Calculated properties

near-interface O vacancy with added NH, for a-Al2O3 on a-InGaZnO4, 0.4 Å from interface 2 on the amorphous Al2O3 side / HISS (remark: one site in one model; a metastable level in HSE06; the passivant doesn't stay bonded at the defect; includes a wider rearrangement of the stack; an unsure charge correction; the same calculation in HSE06 missed its lab check) / trap energy E_T − E_V for the +3/+2 transition, with respect to the a-InGaZnO4 valence band 3.19 eV
wurtzite AlN (space group P63mc), Pb on Al's site, charge -1 / PBEsol (partly with r2SCAN force constants) + T-matrix (remark: not checked against measurements; the defect's scattering is probably a little low; a weak resonance can come from the cell's size) / resonant frequency of phonon–defect scattering 2.1 THz
Pd in place of one Si atom 4.4 Å below the Si-terminated tetragonal MoSi2(112) surface / rev-vdW-DF2 (remark: this method missed its lab check on pure metals) / energy to replace one silicon atom with palladium using the elemental solids as reservoirs 2.17 eV
antimony-doped germanium (Fd-3m) with a substitutional dopant concentration of 6.8×10²⁰ cm⁻³ (1.56 at.%), periodic arrangement of neutral dopant atoms, undoped bulk r2SCAN cell dimensions, without spin-orbit coupling, E_CBM evaluated at L / LAK on r2SCAN geometries (remark: not checked against measurements; the sampled k-points may miss some valleys) / E_F − E_C 0.371 eV
Cu (space group Fm-3m), antimony at a substitutional site (SbCu) / r²SCAN / Ω_rel (supercell size: 216 sites) 11.8 Å3 / minimum interatomic distance between the defect atom and Cu 2.62 Å / Bader net charge of the antimony atom forming the defect 0.07 e
(0001)-oriented wurtzite Al0.67Sc0.33N between short-circuited titanium-terminated TiN(111) electrodes, 8 cation planes thick, ordered alloy with zigzag chains of the rarer cation, rock-salt TiN strained to fit the film, abrupt single-domain model, with 1/3 N removed for each outermost cation at its top interface, polarized away from the top interface, planes counted from the interface that the polarization points away from / r2SCAN+rVV10 (remark: not checked against measurements; the electrode is strained by up to 5.6%) / polar cation–anion offset (out of plane, cation plane no. 8) 0.57 Å
interstitial H near the interfaces of Hf0.5Zr0.5O2 on an interfacial SiO2 layer on Si(001), 0.3 Å into the amorphous SiO2 from interface 4, the lower (001) face of Si against SiO2, bonded to 1 O at charge +1, bonded to 1 Si at charge -1 / r²SCAN (remark: one site in one model; a metastable level in HSE06; the same calculation in HSE06 missed its lab check) / thermodynamic transition level ε(+1/0) relative to the Si valence band maximum 0.76 eV
amorphous 1:3:6 indium-gallium-zinc oxide, Ga atom (neighbours O at 1.83, 1.91, 1.93, 1.99 and 2.08 Å; nearest metal Zn at 2.74 Å), quenched sample no. 4, free of defects / LAK ΔSCF on r2SCAN geometries (remark: not checked against measurements; a learned potential made the glass) / Ga 2p binding energy relative to the average for gallium in the defect-free film 0.01 eV
bare Al(111) following fluorine adsorption, 10.9 × 10¹⁴ cm⁻² F added, reaction 1/2 F2(g) → F(surface), simulation cell with a 0.83 nm² cross-section parallel to the surface / r2SCAN+rVV10 (remark: this method missed its lab check; a rebuilt layer, which a real surface needn't reach) / average reaction energy from zero to this coverage -4.66 eV / mean differential reaction energy over the coverage step from 7.3 per nm² to this coverage -4.81 eV
amorphous SiO2 with 4.1 OH/nm², reaction O-H* + HfCl4 → O-HfCl3* + HCl at a full inhibitor layer of dichlorodimethylsilane (bound by SiMe2Cl2 + H* → SiC2H6Cl* + HCl; 2.8 per nm²), supercell area 1.45 nm², p_gas = 10 Pa / transition-state theory on HSE06-D3(BJ)//r2SCAN+rVV10 (remark: not checked against measurements; one patch of a glass that a learned potential made; the slab has a lower form; with estimated vibrations) / Arrhenius activation energy of the reaction from the adsorbed state at 250 °C 0.80 eV / log10 of the rate constant from the adsorbed state in s⁻¹ at 250 °C 5.4 / base-10 logarithm of the reverse rate coefficient in s⁻¹ at 250 °C 9.7 / −k_B d ln k_des/d(1/T) of the gaseous product at 250 °C 0.32 eV / log10 of the first-order rate constant for desorption of the gaseous product in s⁻¹ at 250 °C 12.5 / log10 of the reactive uptake coefficient at 250 °C -6.2
underdense amorphous InGaZnO4 of density 4.75 g/cm³, O atom (bonded to 2 Ga and 1 Zn; 3.32 Å from the defect) at an O vacancy holding two H (charge 0; as two H on metals; the missing O was bonded to 2 In and 1 Zn; nearest metals In at 2.1 Å, In at 2.5 Å, Zn at 2.5 Å, Zn at 2.6 Å and Zn at 3.7 Å) / HSE06 on r2SCAN geometries (remark: such values missed their lab check; a learned potential made the glass) / ¹⁷O QCC (C_Q) 4.98 MHz
adsorbate-free TiN(100), ordered monolayer of the thiol C11H24S (R-SH → RS* + ½ H2, R = undecyl), 3.2 molecules/nm², 2 per cell / rev-vdW-DF2 / number of gauche defects in the chains 0 per cell / mean count of surface attachment bonds 2 per molecule / mean d(S_mol–Ti_surf) 2.62 Å